Calculated properties

r2SCAN-D4//ωB97X-D3(BJ) run on gas-phase dissociative ionization e⁻ + MoO2(NEtMe) → MoO(NEtMe) + O⁺ + 2 e⁻ (remark: not checked against measurements) finished: thermodynamic energy threshold E_thr at 0 K = 20.48 eV
r2SCAN+rVV10 run on one Zn atom on a free-standing trigonal-prismatic (1H) WSe2 monolayer with two adjacent Se top-bottom pairs missing, landing site, 77 atoms in the sheet supercell finished: energy of the highest occupied state referenced to the atom-side vacuum level = -5.25 eV, lowest unoccupied eigenvalue aligned to the electrostatic vacuum potential on the atom's side = -4.51 eV